With r²SCAN, we obtain for K₂TeO₃ (potassium tellurite) [P-3, no. 147] an average on-site IFC (K) of 41 N/m, an average on-site IFC (Te) of 551 N/m and an average on-site IFC (O) of 188 N/m.

Calculations on BaCo₂Si₂O₇ [C2/c, no. 15] (600 K) with r²SCAN+U yield a percentage ratio of third-order to harmonic forces under classical thermal sampling of 21, a Γ_4ph as a percentage of Γ_total for heat-carrying phonons of 25 and an off-diagonal contribution to lattice thermal conductivity in percent of 54.